| compound | symmetry | system | theory | result |
|---|---|---|---|---|
| rhombohedral B2NSb | R3m | - | BLYP | N(E) within ~0.2 eV of E_F 0.185 states/eV per atom; mean carrier speed at the Fermi energy 3.789 10⁵ m/s |
| tetragonal Al2NiNb | I-4m2 | uniaxial strain ε = -1% along [100] | DFT (PBE) | N(E) within ~0.2 eV of E_F 0.865 states/eV per atom; mean carrier speed at the Fermi energy 2.878 10⁵ m/s; elastic strain energy 0.240 meV per atom; applied uniaxial stress (σ > 0 for tension) -0.473 GPa |